| formula | symmetry | system | functional | result |
|---|---|---|---|---|
| Nb3Ag | Pm-3m | on the lattice of W3Ag | GGA-PBEsol | DOS within ~0.2 eV of EF 1.100 states/eV per atom; mean Fermi velocity ⟨vF⟩ 4.424 10⁵ m/s; unscreened plasma energy averaged over polarisation directions 7.137 eV; ρ0λ averaged over transport directions 5.367 10⁻¹⁶ Ω m² |
| Cd₂SrSi₂ | I4/mmm, tetragonal | with the lattice vectors of SrCd₂Ge₂ | WC | DOS within ~0.2 eV of EF 0.423 states/eV per atom |